Simulation summary

Task: estimate the r²SCAN result for Cd substituting for Zn (next to 4 Se) in Hg4Zn2Se3Te3 [P3m1] (1 in 6).
Answer: lattice constant a 4.410 Å, lattice constant c 21.72 Å, mean distance from the doped site to its 4 nearest neighbours 2.734 Å and change in volume per atom 1.065 %

Task: estimate the r²SCAN result for phosphorus incorporated on the sulfur sublattice (next to 1 Ti and 2 Zr) in a sheet of ordered Zr0.75Ti0.25S2 (1 in every 24 substituted).
Answer: lattice constant a 7.242 Å, height between the outermost atoms 2.957 Å, mean distance from the doped site to its 3 nearest neighbours 2.524 Å and change in area per atom -0.555 %

Q: What does r²SCAN give for chlorine incorporated on the selenium sublattice in Hg3SSe2 [Cmc21] (with 25% chlorine)?
A: The lattice constant a is 13.15 Å, the lattice constant b is 7.583 Å, the lattice constant c is 7.104 Å, the mean distance from the doped site to its 4 nearest neighbours is 2.971 Å and the change in volume per atom is 4.062 %.

Q: What does r²SCAN give for bismuth incorporated on the zirconium sublattice in Hf3Zr2CN4 [I4/mmm] (1 in every 10 substituted)?
A: The lattice constant a is 3.249 Å, the lattice constant c is 23.00 Å, the mean distance from the doped site to its 6 nearest neighbours is 2.413 Å and the change in volume per atom is 1.482 %.